DFT results

Formula	Space group	Method	Calculated band gap E_g [eV]
Mo2SSe3	Pmn21	SCAN+rVV10	0.00
InGa₆P₇	R3	HSE06	2.32